First-principles data

r2SCAN run on strontium scandium tantalum oxide Sr2ScTaO6 (P4/mmm) finished: formation energy = -3.5 eV per atom
LDA run on indium tantalum niobium oxide In2TaNbO8 (P2) finished: formation energy = -2.7 eV per atom
TM run on TaPt6Ga (P4/mmm) finished: formation energy = -0.6 eV per atom
mBEEF run on Pt3PdIn2 (P4/mmm) finished: formation energy = -0.3 eV per atom
optB86b-vdW run on Cr4NiGaS8 (F-43m) (remark: doubtful: it includes the strain energy of another functional's geometry) finished: formation energy = -0.8 eV per atom
r2SCAN run on zinc cadmium tin oxide Zn2CdSnO4 (Imm2) finished: formation energy = -1.2 eV per atom
LAK run on Ta-Ag compound TaAg2 (Immm) (remark: doubtful: it includes the strain energy of another functional's geometry) finished: formation energy = 0.6 eV per atom
SCAN run on HfNiSi2 (Pmn21) (remark: doubtful: it includes the strain energy of another functional's geometry) finished: formation energy = -0.6 eV per atom
PBEsol run on LaNiIn (P-62m) finished: formation energy = -0.5 eV per atom
r2SCAN run on Pb2GeSiP4 (I-4) finished: formation energy = 0.0 eV per atom
LAK run on titanium bismuth iron oxide TiBi2FeO6 (R-3) (remark: doubtful: it includes the strain energy of another functional's geometry) finished: formation energy = -2.0 eV per atom
r2SCAN run on Sr5Ge3O8 (I4mm) finished: formation energy = -2.2 eV per atom